DFT results

- AlN (aluminum nitride) (#186), ordered alloy with scandium at a site fraction x = 1/2 on the aluminum sublattice, wurtzite-type, uncharged AlScN₂ cell with P3m1 symmetry, Sc ordered into full (0001) monolayers, shear plane (101̄0), shear direction [1̄21̄0], stress-free in all other components: HSE06 on r2SCAN geometries (remark: on a coarse k-mesh that may miss the band edges) band gap (from the highest filled to the lowest empty level, so zero if the guest adds carriers, at r2SCAN's highest stress) 4.12 eV
- Σ59 (7-13)[11-2] symmetric tilt grain boundary in diamond-cubic Si: DFT (r2SCAN) (remark: from thin grains and few k-points, so it can be tenths of an eV off) theoretical band gap 0.99 eV
- Σ67 (337)[1-10] symmetric tilt grain boundary in diamond-cubic C: hybrid DFT (HSE06) (remark: from thin grains and few k-points, so it can be tenths of an eV off; a lower structure may exist) theoretical band gap 5.31 eV, highest occupied level relative to the bulk valence band maximum -0.31 eV, lowest empty level relative to the bulk conduction band minimum -0.35 eV
- (401) twin interface in beta-Ga₂O₃: DFT (PBEsol) (remark: from thin grains and few k-points, so it can be tenths of an eV off; the two grains' band edges are offset, which narrows the gap) theoretical band gap 1.77 eV
- MgF₂ (magnesium fluoride) (#136), mode I cleavage on (110), rutile form, two fluorine-terminated surfaces, layer spacing at the cut 0.69 Å before cleavage: DFT (r2SCAN) (remark: on a k-mesh that may miss the band edges) theoretical band gap (at a rigid opening of 0.15 Å) 8.04 eV, theoretical band gap (at a rigid opening of 0.3 Å) 7.94 eV, theoretical band gap (at a rigid opening of 0.4 Å) 7.84 eV, theoretical band gap (at a rigid opening of 0.45 Å) 7.76 eV, theoretical band gap (at a rigid opening of 0.6 Å) 7.49 eV, theoretical band gap (at a rigid opening of 0.8 Å) 7.16 eV
- HfO2 (P21/c), baddeleyite structure, axes a < b < c, β = 100°, in tension along [010], other stresses relaxed: HSE06 on r2SCAN geometries (remark: on a coarse k-mesh that may miss the band edges) band gap (at r2SCAN's highest stress) 5.16 eV
- GaAs (gallium(III) arsenide) (#216), mode I cleavage on (110), interlayer spacing 2.00 Å at the cut, mixed Ga/As termination on both faces: DFT (r2SCAN) (remark: on a k-mesh that may miss the band edges) theoretical band gap (at a rigid opening of 0.15 Å) 0.83 eV, theoretical band gap (at a rigid opening of 0.3 Å) 0.76 eV, theoretical band gap (at a rigid opening of 0.45 Å) 0.69 eV, theoretical band gap (at a rigid opening of 0.6 Å) 0.64 eV, theoretical band gap (at a rigid opening of 0.67 Å) 0.61 eV, theoretical band gap (at a rigid opening of 0.8 Å) 0.55 eV